We ran r²SCAN on an O atom (bonded to 1 Ga and 2 Zn; 2.91 Å from the defect) at an O vacancy (charge +2; the missing O was bonded to 1 Ga and 2 Zn; nearest metals Ga at 1.8 Å, Zn at 2.1 Å, Zn at 2.5 Å, Zn at 3.2 Å and Zn at 3.6 Å) in amorphous Ga-Zn oxide (Ga:Zn = 1:5) (remark: such values missed their lab check; a learned potential made the glass) and found that its quadrupole coupling C_Q of ¹⁷O is 4.47 MHz and its field-gradient asymmetry η is 0.38.
When an O atom (bonded to 4 In; 3.77 Å from the defect) (the lower in coupling of 2 such) at an O vacancy with one H 3.3 Å away (charge -1; as H on metal; the missing O was bonded to 2 Ga and 1 Zn; the metals nearest to the vacant site are Ga at 1.6 Å, In at 2.0 Å, Ga at 2.2 Å, Zn at 3.3 Å and In at 3.7 Å) in amorphous indium gallium zinc oxide with an atomic ratio of In:Ga:Zn = 10:1:1 is calculated with HSE06 on r²SCAN geometries (remark: such values missed their lab check; a learned potential made the glass; it may ionize in a larger cell; metals trap two of the electrons, and in HSE06 such forms are almost never as stable as charge +1; includes a lasting rearrangement of the glass), the quadrupole coupling C_Q of ¹⁷O is -3.00 MHz.